Computed values

Formula	Symmetry	System	Functional	Result
monoclinic Si<sub>2</sub>GeN<sub>4</sub>	P2<sub>1</sub>/m	uniaxial [100] strain of +2%, laterally clamped	LDA	average distance from each atom to its closest neighbor 1.750 Å; min. Ge–1NN distance 1.812 Å; maximum distance from Ge to its first-shell neighbors 1.857 Å
monoclinic CdHfO<sub>3</sub>	C2/m	-	SevenNet-l3i5 (machine-learned potential)	E<sub>form</sub> -2.47 eV per atom